DFT results

r2SCAN gives Y6Ag4AlGa in C2/m an average nearest-neighbor distance around Al (CN = 14) of 3.321 Å and an average nearest-neighbor distance around Ga (CN = 14) of 3.332 Å.
r2SCAN gives V16AlIn in C2/m an average nearest-neighbor distance around Al (CN = 14) of 2.854 Å and an average nearest-neighbor distance around In (CN = 14) of 2.881 Å.